DFT results

[PBEsol] HfAu2CuZn2 (space group C2/m): V/N = 15.9 Å³/atom
[HSE06] Ga1 N1 Zr2 (space group C2/m): V/N = 15.9 Å³/atom
[HSE06] Al1 Nb1 Pd1 (space group P63/mmc): lowest zone-center optical phonon frequency (negative if imaginary) = -35.21 1/cm
[LC-ωPBE] ordered CsBr0.75I0.25 (space group Cmmm) (remark: without LO-TO splitting): highest Γ-point phonon frequency = 77 1/cm
[PBEsol] NbW (space group Fd-3m): V/N = 16.4 Å³/atom
[PBEsol] Ag1 O4 V1 Zn1 (space group I-4): V/N = 14.9 Å³/atom
[r2SCAN] Ga1 In1 Li2 Te4 (space group I-42m): mh* (harmonic average over directions) = 0.380 m0
[LDA] ordered InAs0.4Sb0.6 (space group Imm2): E_f = -0.14 eV/atom
[HISS] C1 Ga1 Nb1 Zr1 (space group P-6m2): mean density of states in a window of roughly ±0.2 eV centred on EF = 0.259 states/eV per atom
[SevenNet-l3i5 (machine-learned potential)] TiCu3Zn4 (space group P4/mmm) (remark: doubtful: it relaxed to a cell whose proportions differ from the given one's by over 8%): V/N = 13.9 Å³/atom
[GW (G0W0 from r2SCAN)] Cd1 Pb4 S1 Te4 (space group R-3m): calculated bandgap energy = 0.92 eV
[SevenNet-0 (machine-learned potential)] half-Heusler LiInGe: V/N = 21.7 Å³/atom
[PBEsol] GaAl2B2N5 (space group Imm2), at 4 GPa: V/N = 8.5 Å³/atom
[r2SCAN] As1 Ga2 In2 P3 (space group R3m): lattice parameter along the a axis = 4.040 Å, cell parameter along the c axis = 40.47 Å, density ρ = 4.677 g/cc, average nearest-neighbour interatomic distance = 2.387 Å, minimum first-shell distance around P = 2.193 Å, longest center-to-vertex distance in the P coordination polyhedron = 2.464 Å
[EV93] C3 Hf1 Nb1 Ta1 (space group P3m1): calculated bandgap energy = 0.00 eV
[rVV10] ZrPt2S2Se4 (space group Cm): GH = 21.93 GPa, Young's modulus E in the Hill approximation = 55.87 GPa, polycrystalline Poisson's ratio ν (Hill average) = 0.274, mh* (harmonic average over directions) = 0.571 m0
[HSE06] ordered In0.2Ga0.8Sb (space group Imm2): calculated bandgap energy = 0.56 eV
[r2SCAN] Mg1 Pb2 S4 Sn1 (space group P2/m), +2.4% uniaxial strain along [100], other dimensions held: average nearest-neighbour interatomic distance = 2.830 Å, minimum first-shell distance around Mg = 2.746 Å, longest center-to-vertex distance in the Mg coordination polyhedron = 2.782 Å
[AM05] L12 Pt3Mg: calculated bandgap energy = 0.00 eV
[PET-OMAD-S+D3(BJ) (machine-learned potential)] InAsS3 (space group C2/m): E_f = -0.39 eV/atom
[PBEsol] Ca1 Ge1 Se4 Zn1 (space group I-4) (remark: without LO-TO splitting): highest Γ-point phonon frequency = 284 1/cm
[TASK] ScGa2AlN4 (space group I-4): mh* (harmonic average over directions) = 2.611 m0
[PBEsol] C3 Ge1 Si1 Sn1 (space group Cm) (remark: doubtful: the cell and its end members may not have kept one structure): ΔH_mix relative to SnGe4Si (Cm) and SnC4Si (Cm) = 45.05 meV atom⁻¹
[PBEsol] Cu1 Pd1 Si2 (space group P4/mmm) (remark: without LO-TO splitting): highest Γ-point phonon frequency = 251 1/cm